Simulation summary

Q: What does optB88-vdW//r²SCAN+rVV10 give for (cyclopentadienyl)tris(dimethylamido)hafnium adsorbed on a full inhibitor layer of trichloro(propyl)silane (bound by Si(nPr)Cl3 + H* → SiC3H7Cl2* + HCl; 2.6 per nm²), less one molecule per cell, on amorphous Si₃N₄ with 4.3×10¹⁴ cm⁻² NH₂ and 4.3×10¹⁴ cm⁻² NH (1.16 nm² supercell) (remark: not checked against measurements; one patch of a glass that a learned potential made; the slab has a lower form)?
A: The molecular adsorption energy, E(surface + molecule) − E(surface) − E(molecule) is -0.98 eV.

Task: estimate the ωB97M-V//r²SCAN+rVV10 result for the reaction O-H* + Hf(MeCp)2Me(OMe) → O-Hf(MeCp)2Me* + MeOH (Hf(MeCp)2Me(OMe) = methoxo(methyl)bis(methylcyclopentadienyl)hafnium) on methylated a-SiO₂ slab modeling SiOCH, bearing 2.8 Si-CH₃ groups and 1.4 OH groups per nm² (1.45 nm² supercell) (remark: not checked against measurements; one patch of a glass that a learned potential made; the slab may have a lower form).
Answer: energy change of reaction from isolated reactants to adsorbed products -0.91 eV, E(separated products) − E(separated reactants) -0.69 eV, reaction energy between isolated reactants and isolated products, surface annealed -0.98 eV and energy of desorption of the volatile product 0.22 eV

Q: What does r²SCAN with half a core hole give for an O atom (neighbours Ga at 1.92 Å (which has 5 O), In at 2.05 Å (5 O), In at 2.12 Å (6 O)) in a-InGaZnO (In:Ga:Zn = 2:2:1) (quenched, defect-free, sample ID 4, 1 eV broadening applied, energy calibrant: measured ZnO peak) (remark: not checked against measurements; a learned potential made the glass)?
A: The oxygen K-edge photoabsorption cross section at peak 1 of 4 is 1.13 Mb, the maximum cross-section σ_max of O K-edge absorption peak 2 of 4 is 0.79 Mb, the σ_peak (O K-edge XAS, peak 3 of 4) is 0.93 Mb and the O K-edge absorption cross section at the 4th of 4 peaks is 0.43 Mb.

Q: What does r²SCAN-D4//ωB97X-D3(BJ) give for non-resonant production of the Ge⁺/Cl⁻ ion pair by electron impact on gaseous GeCl (remark: not checked against measurements)?
A: The thermochemical threshold Eth(0 K) is 8.55 eV.

Q: What does transition-state theory on optB88-vdW//r²SCAN+rVV10 (no better than guessing on published processes) give for the initial uptake of HfCl4 after the inhibitor 1,3-diisopropylimidazol-2-ylidene (100 Pa; a layer with a one-molecule gap in each cell wherever it stays) on W(110) (bare) against a-Si₃N₄ terminated by NH₂ at 4.3 per nm² and NH at 4.3 per nm² (10 Pa precursor partial pressure) (remark: r2SCAN+rVV10 missed its lab check on sticking probabilities; first steps on ideal surfaces, not a film's selectivity; one patch of a glass that a learned potential made; the slab has a lower form; this approach missed its lab check on selectivity; uptake on Si3N4 may be too high; uptake on W(110) may be too high)?
A: The decadic logarithm of the uptake rate ratio r(W(110))/r(Si₃N₄) at 150 °C is 0.0, the decadic logarithm of the uptake rate ratio r(W(110))/r(Si₃N₄) at 250 °C is 0.0 and the decadic logarithm of the uptake rate ratio r(W(110))/r(Si₃N₄) at 350 °C is 0.0.

Task: estimate the transition-state theory on r²SCAN+rVV10 result for the reaction C6H6N* + H2 → aniline + H* at a full inhibitor layer of aniline (bound by aniline → C6H6N* + ½ H2; 2.6 per nm²) on bare Mo(110) (1.54 nm² cell, gas at 10 Pa) (remark: this method missed its lab check on layers' densities and losses; a higher saddle may lie on the way).
Answer: Arrhenius Ea of the reaction from the adsorbed state at 250 °C 1.12 eV, log10 of the forward prefactor in s⁻¹ at 250 °C, with the adsorbed state as the initial state 9.6, log10 of the forward rate constant from the adsorbed state (s⁻¹) at 250 °C -1.2, log10 of the rate constant of the reverse reaction in s⁻¹ at 250 °C 1.4 and log10 of the reaction probability per impingement at T = 250 °C -21.4

Q: What does RPBE on rev-vdW-DF2 geometries give for one Rh atom on free-standing monolayer 1H-TaS2 with two S vacancies, one in each face and as close as they can be (remark: the same calculation in r2SCAN+rVV10 missed its lab check)?
A: The E_ads at the most favorable site, referenced to the isolated atom, positive for binding is 5.72 eV, the saddle-point energy for passing through, measured from the free-atom limit is -3.95 eV, the energy at the global minimum site vs. adatom on the pristine sheet is -2.22 eV and the transition-state energy for passing through the sheet, relative to an adatom on the pristine sheet is -0.45 eV.

Q: What does r²SCAN-D4//ωB97X-D3(BJ) give for the reactant adduct in the vapor-phase protolysis step MoF₆ + N₂H₄ → Mo(NH₂NH)F₅ + HF (2S+1 = 1) (remark: not checked against measurements)?
A: The ΔH_298 with respect to the isolated reactants is -87.9 kJ mol⁻¹.

Q: What does r²SCAN+rVV10 give for one Sb atom on a free-standing 1H-MoS₂ sheet with a MoS3 vacancy complex cut from the top side, three S neighbours of the missing Mo being absent (adsorption minimum, atom coming from beneath the sheet) (remark: this method missed its lab check)?
A: The h above the central plane of the sheet is -2.14 Å.

Q: What does transition-state theory on r²SCAN+rVV10 give for WCl5 adsorbed on a full inhibitor layer of acetylacetone (enol) (bound by Hacac → C5H7O2* + ½ H2; 3.4 per nm²), less one molecule per cell, on bare TiN(100) (1.78 nm² cell, gas at 10 Pa) (remark: not checked against measurements; with estimated vibrations)?
A: The log10(θ) at adsorption-desorption equilibrium for the intact molecule, 400 °C, reactions ignored is 0.0.

Task: estimate the RPBE//rev-vdW-DF2 result for bond scission in SiBr₂Cl* yielding SiBr₂* + Cl* on Si-terminated TiSi(210) (axes chosen so that b < c < a) (remark: not checked against measurements).
Answer: reaction energy for separately adsorbed reactants and products -0.09 eV

Task: estimate the RPBE + transition-state theory with r²SCAN vibrations result for the Si adatom on Si-terminated fluorite CoSi2(111) (bulk-terminated, minimum-surface-energy termination) (remark: the same calculation in r2SCAN missed its lab check on pure metals' adatoms; its lowest form is Si on Co's site plus Co adatom; the vibrations may not be converged with the k-points; this ideal face wouldn't be stable in equilibrium).
Answer: log10 D_defect (cm²/s) at 300 °C -8.1

Task: estimate the r²SCAN+rVV10//rev-vdW-DF2 result for SiF₂* dissociation into SiF* and F* on the Si-terminated C49-TiSi₂(021) surface (a < c < b) (remark: the same calculation in rev-vdW-DF2 missed its lab check).
Answer: forward activation barrier from the adsorbed reactant 0.95 eV and saddle-point energy with respect to the gaseous reactant -1.45 eV

Task: estimate the scalar-relativistic ωB97M-V result for a neutral Si atom interacting with a neutral Pd atom in vacuum (lowest state found, head-on (180° c.m. scattering), c.m. energies) (remark: not checked against measurements).
Answer: r_min at 1000 eV 0.531 Å and r_min at 3000 eV 0.3611 Å

Q: What does transition-state theory on optB88-vdW//r²SCAN+rVV10 give for MoO2Cl2 adsorbed on a full inhibitor layer of bis(dimethylamino)dimethylsilane (bound by SiMe2(NMe2)2 → SiC4H12N* + C2H6N*; 1.3 per nm²), less one molecule per cell, on W (110), bare (cell footprint 1.48 nm², gas pressure set to 10 Pa) (remark: not checked against measurements; with estimated vibrations)?
A: The log10(θ) at adsorption-desorption equilibrium for the intact molecule, 400 °C, reactions ignored is 0.0.

Task: estimate the ωB97M-V//ωB97X-D3(BJ) result for the gas-phase dissociation SiMe(OEt)⁺ → SiMe⁺ + OEt (remark: not checked against measurements; a structure keeps a stray imaginary mode).
Answer: dissociation energy (T = 0 K) 3.67 eV

Q: What does LAK on r²SCAN geometries give for SnO2 (P42/mnm) with F on 1.56% of the O sites (8.6×10²⁰ cm⁻³) (periodic array of neutral dopants, at the undoped r2SCAN lattice, no spin-orbit coupling) (remark: not checked against measurements)?
A: The zone-folding-corrected Fermi velocity ratio vF(doped)/vF(undoped band) is 0.99, the spectral weight retained by the unfolded band at EF is 98 %, the F-projected weight of the band at EF is 0.6 % and the host band weight on the substitution site before doping (at the Fermi surface) is 0.7 %.

Task: estimate the transition-state theory on r²SCAN+rVV10 result for the reaction [C5HF6O2]* + MoCl5 → Cl* + [C5HF6O2]MoCl4 at a full inhibitor layer of hexafluoroacetylacetone (enol) (bound by Hhfac + OH* → C5HO2F6* + H2O; 2.7 per nm²), less one molecule per cell, on amorphous Al₂O₃ with 7.2×10¹⁴ OH/cm² (cell footprint 1.11 nm², gas pressure set to 10 Pa) (remark: not checked against measurements; from a constrained structure, not a true saddle; one patch of a glass that a learned potential made; the separated products may be too high; the slab has a lower form; the true top may be higher; with estimated vibrations).
Answer: common logarithm of the net per-site reaction rate in s⁻¹ at 250 °C, competition from other reactions ignored -5.5, common logarithm of the net per-site reaction rate in s⁻¹ at 400 °C, competition from other reactions ignored -4.6 and common logarithm of the net per-site reaction rate in s⁻¹ at 550 °C, competition from other reactions ignored -3.9

Task: estimate the ωB97X-D3(BJ) result for gaseous Co(CO)(NO)(N2)⁻ (doublet, anion of: carbonyl(dinitrogen)(nitrosyl)cobalt).
Answer: zero-point energy 0.606 eV, lowest harmonic vibrational frequency 56 1/cm and largest harmonic wavenumber 2161 1/cm

Task: estimate the harmonic transition-state theory on r²SCAN+rVV10//rev-vdW-DF2 result for the reaction Ta(HN(CH3)2)(N(CH3)2)N* → Ta(N(CH3)2)N* + HN(CH3)2* on N-terminated ε-TaN(10-11) (remark: the same calculation in rev-vdW-DF2 missed its lab check on barriers).
Answer: log10(kf/s⁻¹) at 200 °C 0.8, log10(kf/s⁻¹) at 300 °C 3.2, log10(kf/s⁻¹) at 400 °C 4.9 and log10 of the reverse reaction rate per site in s⁻¹ at unit coverages and 300 °C 1.3

Q: What does transition-state theory with Eckart tunneling on PW6B95-D3(BJ)//ωB97X-D3(BJ) give for the ligand-exchange pathway from MoBr₄ + SiH₂Cl₂ to MoBr₃Cl + SiH₂BrCl in the gas phase (remark: not checked against measurements)?
A: The decadic logarithm of the reaction rate constant in cm³ per molecule per second at 100 °C in the high-pressure limit is -25.2, the decadic logarithm of the reaction rate constant in cm³ per molecule per second at 200 °C in the high-pressure limit is -22.9, the decadic logarithm of the reaction rate constant in cm³ per molecule per second at 300 °C in the high-pressure limit is -21.4 and the decadic logarithm of the reaction rate constant in cm³ per molecule per second at 400 °C in the high-pressure limit is -20.3.

Task: estimate the HSE06 on r²SCAN geometries result for an H atom (neighbours Ga at 1.71 Å (which has 3 O), Ga at 1.75 Å (3 O); nearest O at 2.78 and 2.83 Å) at an O vacancy holding two H (charge +2; as one H on metal and a hydroxyl; the missing O was bonded to 2 Ga and 1 Zn; nearest metals Ga at 1.8 Å, Ga at 1.9 Å, Zn at 2.5 Å, Zn at 3.9 Å and Ga at 3.9 Å) in amorphous-phase InGaZnO₄ (remark: such values missed their lab check, which had only other elements; a learned potential made the glass).
Answer: ²H quadrupole coupling C_Q (eQV_zz/h) 0.071 MHz and ηQ 0.24

Q: What does r²SCAN give for wurtzite-type Al₀.₆₇Sc₀.₃₃N with lutetium substituted on 4.17% of the cation sites (zero stress, one Al₃₀Sc₁₆Lu₂N₄₈ special quasirandom structure (SQS), single-domain) (remark: not checked against measurements)?
A: The stiffness coefficient C11 is 301 GPa, the stiffness coefficient C12 is 147 GPa, the stiffness coefficient C13 is 131 GPa, the stiffness coefficient C33 is 199 GPa and the stiffness coefficient C44 is 102 GPa.

Task: estimate the B3LYP-D4/C-PCM result for Si-Si bond cleavage in SiH₂F-SiH₃ (a cluster model of silicon) by F⁻ in aqueous solution (associative attack at 1 molar etchant, with 3 more water molecules included explicitly) (remark: this method missed its lab check; rough, as its top isn't a saddle).
Answer: free energy rise between the two structures that determine the ωB97M-V barrier (25 °C) 81.0 kJ mol⁻¹

Q: What does GGA-PBEsol give for (La, Al) co-substituted perovskite SrTiO₃ (3 La on Sr sites and 3 Al on Ti sites per 8 formula units) (SG P1, 1 SQS cell, unstressed) (remark: not checked against measurements)?
A: The min. optical phonon freq. at Γ (40 atoms/cell, no NAC) is 38 1/cm and the maximum zone-center optical frequency ω_max for the 40-atom cell excluding LO-TO splitting is 808 1/cm.

Q: What does B2GP-PLYP-D3(BJ)//ωB97X-D3(BJ) give for gaseous TaCl2I (name: dichloroiodotantalum) (remark: not checked against measurements; probably a little low, as the bonds to iodine come out too short)?
A: The anion VDE is 1.77 eV.

Q: What does r²SCAN on r²SCAN+rVV10 geometries give for the (010) 180° domain wall in orthorhombic Pca21 Hf₀.₉₅₈Si₀.₀₄₂O₂ (tetragonal distortion pattern preserved across the wall, polar layers aligned, single random configuration of 216 sites) (remark: not checked against measurements; the walls aren't all flat)?
A: The DW energy is 114 mJ/m² and the mean barrier for the wall to move one step, held flat (with oxygen staying in its cation tetrahedron) is 103 mJ/m².

Q: What does DFT-LDA give for NaCl-type MgO with 4 Be substituted for Mg per 16 formula units (one special quasirandom structure, (001) film biaxially strained by -1%, space group P1, pseudocubic a ≤ b) (remark: the same calculation in PBEsol on the r2SCAN+rVV10 structure missed its lab check)?
A: The a-axis high-frequency permittivity ε∞ is 3.13, the relative permittivity at optical frequencies for E ∥ b is 3.14 and the clamped-ion dielectric constant in the c direction is 3.15.

Task: estimate the HSE06 on r²SCAN+rVV10 geometries result for a substrate-free Hf₀.₅Zr₀.₅O₂ film with a thickness of 8 cation layers, cut parallel to the (011) plane of the polar Pca21 crystal (polar axis c, Hf and Zr in alternate planes, at -1.5% biaxial strain, with 1 × (OH⁻ added on the positive face and H⁺ added on the negative face) per 36 Å² cell) (remark: not checked against measurements).
Answer: E_surf (mean of both faces, relative to the equally strained crystal and free H2O at 0 K) 1.06 J m⁻², energy relative to the bulk monoclinic (P21/c) phase without strain and free H2O at 0 K 384.6 meV per cation and bulk energy change from the unstrained monoclinic (P21/c) phase to the parent crystal at the slab's strain 84.4 meV per cation

Q: What does GGA-PBEsol give for O_N–v_N in gallium mononitride (GaN) (at the global minimum of its migration energy profile) (remark: the pair may not be bound; a rival form or path lies close; not checked against measurements)?
A: The relaxation volume (charge state +2, electron reservoir at the VBM) is 0.3 Å3 and the relaxation volume in charge state +2 with the Fermi level at the conduction band minimum is 11.5 Å3.

Task: estimate the r²SCAN result for an O atom (bonded to 1 In and 2 Ga at 1.82 to 2.15 Å) in amorphous ternary oxide containing indium and gallium in a mole ratio of 1 to 1 (quenched sample no. 4, free of defects) (remark: such values missed their lab check; a learned potential made the glass).
Answer: ¹⁷O quadrupole coupling constant (C_Q) 5.35 MHz and ηQ 0.40

Q: What does optB88-vdW//rev-vdW-DF2 give for the reaction Ir(acac)2* + O* → Ir(acac)* + CH3C(O)2CHC(CH3)O* on Ir(211) (acac: acetylacetonate) (remark: the same calculation in rev-vdW-DF2 missed its lab check; the barrier may be far too high, as the path may not begin at the reactant's lowest pose)?
A: The reaction barrier referenced to the separately adsorbed reactants is 2.15 eV.